| Crystal | Space group | System | Functional | Remark | Result |
|---|---|---|---|---|---|
| Mo2W2PdPt7 | Pmm2 | - | GGA-PBEsol | - | ΔE_f -0.36 eV per atom |
| InAlSb2 | P-4m2 | - | HSE | - | calculated widest gap in the density of states around E_F 1.245 eV; calculated highest occupied to lowest unoccupied eigenvalue gap 1.245 eV |
| AgCuF3(100) surface | Pnma | 11.1 Å slab | r²SCAN | doubtful | electron affinity χ 6.07 eV |
| ZrVMoGe2 | Pmc21 | - | LAK | - | density of electronic states g(E) within roughly 0.4 eV on either side of the Fermi level 0.641 states/eV per atom |
| LaRh2P2(100) surface | I4/mmm | 8.3 Å slab | optB88-vdW | - | workfunction 3.89 eV |
| PdAl2 | Fm-3m | - | LAK | - | density of electronic states g(E) within roughly 0.4 eV on either side of the Fermi level 0.372 states/eV per atom |
| FrK2CrO4 | I-42m | neutral Cr monovacancy (VCr), supercell of 32 atoms | LC-ωPBE | - | cell spin magnetic moment 2 Bohr magnetons; maximum spin magnetic moment on a single atom 0.367 Bohr magnetons |
| TiWMn4 | F-43m | neutral Ti vacancy, 24-atom cell | GGA-PBEsol | - | density of electronic states g(E) within roughly 0.4 eV on either side of the Fermi level 1.357 states/eV per atom |
| SnHgS2 | P-1 | (110) surface, 9.2 Å film | r²SCAN+SOC | doubtful: it includes the strain energy of another functional's geometry | specific surface energy 0.20 J/m2 |
| LaTa4O12 | Im-3m | neutral H at an interstitial site (H_{i}), supercell of 34 atoms | HSE | - | density of electronic states g(E) within roughly 0.4 eV on either side of the Fermi level 0.249 states/eV per atom |
| Y3NiIn5 | P-62m | (10-10) surface, 6.4 Å film | PET-OMat-S (machine-learned potential) | - | specific surface energy 0.86 J/m2 |
| IrCu7 | P4/mmm | neutral Cu monovacancy (VCu) (site 2 of 4), supercell size: 32 atoms, chemical potential limit: Cu-rich | PET-OMat-S (machine-learned potential) | - | defect formation enthalpy ΔH_f 1.10 eV |
| In3Ga2P5 | Imm2 | - | PET-MAD-S 1.6 (machine-learned potential) | - | lowest zone-centre optic mode frequency (negative when imaginary) 60.94 1/cm |
| Mn2Ru4SbAs | P4/mmm | - | GGA-PBEsol | - | ΔE_mix vs. Fm-3m MnRu2Sb and Fm-3m MnRu2As 8.302 meV atom⁻¹ |
| Co2FeSi | Fm-3m | Cu substituting for Fe, 1 in 8 | r²SCAN | - | density of electronic states g(E) within roughly 0.4 eV on either side of the Fermi level 0.233 states/eV per atom; spin polarisation of the electronic states near the Fermi level 37.88 %; cell spin magnetic moment 41 Bohr magnetons; maximum spin magnetic moment on a single atom 3.067 Bohr magnetons |
| Cu4In | Imma | - | HISS | - | density of electronic states g(E) within roughly 0.2 eV on either side of the Fermi level 0.227 states/eV per atom |